Calculated properties

crystal	system	method	remark	activation barrier from the adsorbed reactant [eV]
the reaction Ru(dmpd)2* → Ru(CH3C(CH)CHC(CH2)CH3)(dmpd)* + H* on Ru(0001) precovered with 10.1 H per nm²	1.59 nm² cell, dmpd: 2,4-dimethylpentadienyl	optB88-vdW//rev-vdW-DF2	the same calculation in rev-vdW-DF2 missed its lab check on clean surfaces' barriers; the barrier may be too high, as the path starts above the reactants' lowest state; the search may have missed a lower arrangement of the layer; only an estimate, as no saddle converged	0.66
elementary step MoO2Cl2* → MoO2Cl* + Cl* on H-covered Mo(321) with 10.8 preadsorbed H atoms per nm²	supercell area of 1.11 nm²	r2SCAN+rVV10//rev-vdW-DF2	the same calculation in rev-vdW-DF2 missed its lab check on clean surfaces' barriers; a pose with a barely broken bond is lower; an adsorbed state may be short-lived; it may split as it lands; the layer rearranges into a higher form than its reference, and a lower one may exist; the top lies below the separated reactants or products	-0.07